DFT results

Formula  Space group  Functional  Volume [Å³/atom]
La2Pt8As  P4/mmm  r²SCAN  18.3